Calculated properties

Sc3Mg2Ir in Cmmm by r²SCAN -> real permittivity ε′ at 633 nm -4.3, dielectric loss factor ε″ at 633 nm wavelength 20
CsAuTe3 in C2/c by r²SCAN+rVV10 -> n-type DOS effective mass 1.1 m0, Nc at 300 K 3.1e+19 cm^-3, CB1–CB2 separation 0.19 eV, hole effective mass mh* 0.53 m0, hole DOS mass mdh 1.1 m0, effective density of states in the valence band at 300 K 2.8e+19 cm^-3
La6BiSb2Se3 in C2/m by r²SCAN+rVV10 -> average Bader charge of La 1.56 e, average Bader charge of Bi -1.58 e, average Bader charge of Sb -1.69 e, average Bader charge of Se -1.48 e
EuGa2 in Imma by r²SCAN -> slope of ln(magnetic moment) vs. ln(volume) -0.04, hydrostatic bulk modulus 55.2 GPa
Sc3HfZr2N6 in C2/m by r²SCAN -> theoretical band gap with SOC 0.00 eV
Ba4RhAu in P2_1/c by r²SCAN -> enthalpy of formation -0.4 eV atom⁻¹
Sr2PH in P2_1/c by r²SCAN -> n-type DOS effective mass 2.4 m0, Nc at 300 K 9.2e+19 cm^-3, CB1–CB2 separation 0.00 eV, hole effective mass mh* 0.89 m0, hole DOS mass mdh 1.2 m0, effective density of states in the valence band at 300 K 3.2e+19 cm^-3
NH4NaNi3(P2O7)2·2H2O in C2/c by r²SCAN+U -> Néel temperature 1.8 K, magnetic transition temperature from mean-field theory (MFT) 7.5 K, asymptotic Curie temperature 5.0 K, magnon bandwidth W 3.7 meV, maximum spin wave speed c_max 0.22 km s⁻¹
CmSb5O12 in R-3m by r²SCAN -> effective density of states in the valence band at 300 K 5.9e+20 cm^-3, E(VB) − E(VB−1) in the spin channel of the valence-band maximum 0.00 eV, E_VBM − E_VBM(opposite spin) 0.10 eV
Ca2Pd2Hg in Immm by r²SCAN -> electronic density of states N(EF) with SO coupling 0.42 per eV per atom
La2Cu2O5 in P-1 by r²SCAN+U -> average Bader charge of La 2.12 e, average Bader charge of Cu 1.13 e, average Bader charge of O -1.30 e
Sr2IrCuGa4 in Amm2 by r²SCAN -> rigidity modulus 32.1 GPa, elastic modulus (E) 82.1 GPa, Poisson ratio 0.28, crystal density 7.00 g/cc, hydrostatic bulk modulus 60.3 GPa, elastic anisotropy (universal index) 0.73
NaNdSiS4 in P2_1/m by HSE (remark: 4f levels left out) -> theoretical direct gap Eg^dir 3.50 eV
Pd2CuSn in Fm-3m by r²SCAN -> partial DOS of Pd 4d states at EF per eV and Pd atom 0.25, partial DOS of Cu 3d states at EF per eV and Cu atom 0.12, partial DOS of Sn 5s states at EF per eV and Sn atom 0.075, partial DOS of Sn 5p states at EF per eV and Sn atom 0.49
Y2Fe7 in R-3m by r²SCAN -> partial DOS of Y 4d states at EF per eV and Y atom 0.38, partial DOS of Fe 3d states at EF per eV and Fe atom 0.54
Y2Rh3Zn in R-3m by r²SCAN -> mean Bader basin volume V_Bader of Y 15.0 Å^3, mean Bader basin volume V_Bader of Rh 20.7 Å^3, mean Bader basin volume V_Bader of Zn 13.5 Å^3